{"compound": "N1 Zr1", "space_group": "Fm-3m", "system": "interstitial oxygen (O_i) diffusion, in 1 bar H2O + 1 bar H2, dilute limit assumed, compound phases excluded", "method": "r2SCAN+rVV10 + harmonic transition-state theory on rescaled r2SCAN geometries and vibrations", "remark": "not checked against measurements", "log10 of the permeability in atoms/(m s) (100 °C)": -31.0, "log10 of the permeability in atoms/(m s) (400 °C)": -8.0, "log10 of the permeability in atoms/(m s) (800 °C)": 2.9}
{"compound": "Al1 N1 Ti2", "space_group": "P6_3/mmc", "system": "interstitial fluorine (F_i) diffusion, direction of maximum diffusivity, lying in (001), in 1 bar HF + 1 bar H2, extrapolated from the dilute limit ignoring compound formation", "method": "PBEsol + harmonic transition-state theory on rescaled r2SCAN geometries and vibrations", "remark": "not checked against measurements; one saddle of the network is mostly a move of host atoms, with an assumed prefactor", "log10 of the permeability in atoms/(m s) (100 °C)": -1.7, "log10 of the permeability in atoms/(m s) (400 °C)": 7.0, "log10 of the permeability in atoms/(m s) (800 °C)": 11.2}
{"compound": "Pt", "space_group": "Fm-3m", "system": "P migration by the interstitial mechanism, under 1 bar each of PH3 and H2, as if the solution stayed dilute and no compound formed", "method": "r2SCAN+rVV10 + harmonic transition-state theory on rescaled r2SCAN geometries and vibrations", "remark": "not checked against measurements; run without spin, though r2SCAN would give the crystal moments; the small cell strains the saddle, raising its energy; beyond the dilute limit, so only a formal value", "log10 of the permeability in atoms/(m s) (800 °C)": 15.9}
{"compound": "OsAl", "space_group": "Pm-3m", "system": "He migration by the interstitial mechanism, under 1 bar of He, as if the solution stayed dilute and no compound formed", "method": "r2SCAN+rVV10 + harmonic transition-state theory on rescaled r2SCAN geometries and vibrations", "remark": "not checked against measurements", "log10 of the permeability in atoms/(m s) (100 °C)": -60.4, "log10 of the permeability in atoms/(m s) (400 °C)": -26.1, "log10 of the permeability in atoms/(m s) (800 °C)": -10.2}
{"compound": "B2 Hf1", "space_group": "P6/mmm", "system": "interstitial oxygen (O_i) diffusion, along the fastest direction [001], p(O2) = 1 bar, assuming a dilute solution and no compound formation", "method": "PBEsol + harmonic transition-state theory on rescaled r2SCAN geometries and vibrations", "remark": "not checked against measurements", "log10 of the permeability in atoms/(m s) (100 °C)": -20.8, "log10 of the permeability in atoms/(m s) (400 °C)": -3.5, "log10 of the permeability in atoms/(m s) (800 °C)": 4.6}
{"compound": "Ti", "space_group": "P6_3/mmc", "system": "interstitial chlorine (Cl_i) diffusion, direction of maximum diffusivity, lying in (001), in 1 bar HCl + 1 bar H2, extrapolated from the dilute limit ignoring compound formation", "method": "r2SCAN + harmonic transition-state theory", "remark": "not checked against measurements", "log10 of the permeability in atoms/(m s) (100 °C)": -4.1, "log10 of the permeability in atoms/(m s) (400 °C)": 5.3, "log10 of the permeability in atoms/(m s) (800 °C)": 9.7}
{"compound": "Al", "space_group": "Fm-3m", "system": "interstitial phosphorus (P_i) diffusion, exposed to P2 at 1 bar, extrapolated from infinite dilution, ignoring compound formation", "method": "PBEsol + harmonic transition-state theory on rescaled r2SCAN geometries and vibrations", "remark": "not checked against measurements; the barrier differs much at the rougher settings that chose the path", "log10 of the permeability in atoms/(m s) (100 °C)": 0.5, "log10 of the permeability in atoms/(m s) (400 °C)": 8.0, "log10 of the permeability in atoms/(m s) (800 °C)": 11.5}
{"compound": "W", "space_group": "Im-3m", "system": "interstitial argon (Ar_i) diffusion, in a 1 bar argon atmosphere, treated as a dilute solid solution with no compound phases", "method": "PBEsol + harmonic transition-state theory on rescaled r2SCAN geometries and vibrations", "remark": "not checked against measurements; the small cell strains the interstitial, raising its energy; the small cell strains the saddle, raising its energy", "log10 of the permeability in atoms/(m s) (100 °C)": -184.6, "log10 of the permeability in atoms/(m s) (400 °C)": -95.7, "log10 of the permeability in atoms/(m s) (800 °C)": -54.4}
{"compound": "B2 Nb1", "space_group": "P6/mmm", "system": "interstitial fluorine (F_i) diffusion, fastest direction, in the (001) plane, at 1 bar F2, assuming a dilute solution and no compound formation", "method": "PBEsol + harmonic transition-state theory on rescaled r2SCAN geometries and vibrations", "remark": "not checked against measurements; the real crystal is probably full of vacancies, unlike this ideal one", "log10 of the permeability in atoms/(m s) (100 °C)": -37.2, "log10 of the permeability in atoms/(m s) (400 °C)": -12.8, "log10 of the permeability in atoms/(m s) (800 °C)": -1.5}
{"compound": "Ru1 Si1", "space_group": "Pm-3m", "system": "interstitial helium (He_i) diffusion, in a 1 bar helium atmosphere, treated as a dilute solid solution with no compound phases", "method": "RPBE + harmonic transition-state theory on rescaled r2SCAN geometries and vibrations", "remark": "not checked against measurements; the barrier differs much at the rougher settings that chose the path", "log10 of the permeability in atoms/(m s) (100 °C)": -71.5, "log10 of the permeability in atoms/(m s) (400 °C)": -32.2, "log10 of the permeability in atoms/(m s) (800 °C)": -14.0}
{"compound": "Si2 W1", "space_group": "I4/mmm", "system": "interstitial nitrogen (N_i) diffusion, fastest direction, in the (001) plane, at 1 bar N2, assuming a dilute solution and no compound formation", "method": "r2SCAN + harmonic transition-state theory", "remark": "not checked against measurements", "log10 of the permeability in atoms/(m s) (100 °C)": -38.1, "log10 of the permeability in atoms/(m s) (400 °C)": -13.2, "log10 of the permeability in atoms/(m s) (800 °C)": -1.6}
{"compound": "Al3 Ti1", "space_group": "I4/mmm", "system": "interstitial argon (Ar_i) diffusion, resting configuration: Ar substituting for Al, displaced Al atom pushed off its site, maximum-diffusivity direction within the (001) plane, P_Ar = 1 bar, dilute solution assumed, no compound formed", "method": "PBEsol + harmonic transition-state theory on rescaled r2SCAN geometries and vibrations", "remark": "not checked against measurements; the lowest interstitial has a host atom off its site, which may take a high barrier to reach; in the undisturbed crystal it would dissolve less, bind to vacancies much more strongly and perhaps move faster; one saddle of the network is mostly a move of host atoms, with an assumed prefactor; reaching this path from the most stable site may cost more", "log10 of the permeability in atoms/(m s) (100 °C)": -108.4, "log10 of the permeability in atoms/(m s) (400 °C)": -53.1, "log10 of the permeability in atoms/(m s) (800 °C)": -27.4}
{"compound": "Ta", "space_group": "Im-3m", "system": "interstitial bromine (Br_i) diffusion, in 1 bar HBr + 1 bar H2, dilute limit assumed, compound phases excluded", "method": "PBEsol + harmonic transition-state theory on rescaled r2SCAN geometries and vibrations", "remark": "not checked against measurements", "log10 of the permeability in atoms/(m s) (100 °C)": -52.0, "log10 of the permeability in atoms/(m s) (400 °C)": -21.4, "log10 of the permeability in atoms/(m s) (800 °C)": -7.1}
{"compound": "TaSi2", "space_group": "P6222", "system": "P migration by the interstitial mechanism, on the way P takes a site of Si and pushes that atom out, in the fastest direction, along [001], under 1 bar each of PH3 and H2, as if the solution stayed dilute and no compound formed", "method": "r2SCAN + harmonic transition-state theory", "remark": "not checked against measurements; one saddle of the network is mostly a move of host atoms, with an assumed prefactor", "log10 of the permeability in atoms/(m s) (100 °C)": -43.0, "log10 of the permeability in atoms/(m s) (400 °C)": -13.8, "log10 of the permeability in atoms/(m s) (800 °C)": -0.1}
{"compound": "Cu", "space_group": "Fm-3m", "system": "Br migration by the interstitial mechanism, on the way Br takes a site of Cu and pushes that atom out, under 1 bar of Br2, as if the solution stayed dilute and no compound formed", "method": "RPBE + harmonic transition-state theory on rescaled r2SCAN geometries and vibrations", "remark": "not checked against measurements; the small cell strains the interstitial, raising its energy; the small cell strains the saddle, raising its energy; one saddle of the network is mostly a move of host atoms, with an assumed prefactor; one hop wasn't confirmed by a DFT saddle, so a barrier may be higher", "log10 of the permeability in atoms/(m s) (100 °C)": -54.3, "log10 of the permeability in atoms/(m s) (400 °C)": -22.0, "log10 of the permeability in atoms/(m s) (800 °C)": -7.0}
{"compound": "Al2 Pt1", "space_group": "Fm-3m", "system": "interstitial phosphorus (P_i) diffusion, resting configuration: P substitutes for Pt and expels it, in 1 bar PH3 + 1 bar H2, ideal dilute solution without compound formation", "method": "PBEsol + harmonic transition-state theory on rescaled r2SCAN geometries and vibrations", "remark": "not checked against measurements; the lowest interstitial has a host atom off its site, which may take a high barrier to reach; in the undisturbed crystal it would dissolve less, bind to vacancies much more strongly and perhaps move faster; reaching this path from the most stable site may cost more; beyond the dilute limit, so only a formal value", "log10 of the permeability in atoms/(m s) (100 °C)": -1.1, "log10 of the permeability in atoms/(m s) (400 °C)": 10.0, "log10 of the permeability in atoms/(m s) (800 °C)": 15.2}